DFT results

At the HSE level, AgMnCl$_3$ in R32, No. 155 shows a calculated minimum direct band gap of 3.98 eV. According to r²SCAN, Al$_3$PSe$_3$ in Cm, No. 8 has a calculated minimum direct band gap of 1.72 eV. According to HSE, ZrBrCl$_2$ in Pmmn, No. 59 has a calculated minimum direct band gap of 1.13 eV. According to r²SCAN, K$_2$Zn$_2$W$_3$O$_{12}$ in C2, No. 5 has a calculated minimum direct band gap of 4.72 eV. According to GGA-PBE, cubic K2SeBr6 in Fm-3m has a calculated minimum direct band gap of 1.99 eV. At the r²SCAN+rVV10 level, Cs$_2$AgAuCl$_6$ in I4/mmm, No. 139 shows a calculated minimum direct band gap of 0.58 eV. According to HSE, Ca$_2$RhNbO$_6$ in P2$_1$/m, No. 11 has a calculated minimum direct band gap of 2.04 eV. According to r²SCANh, BC$_4$N in P3m1, No. 156 has a calculated minimum direct band gap of 5.64 eV and a ρ of 3.53 g/cm^3.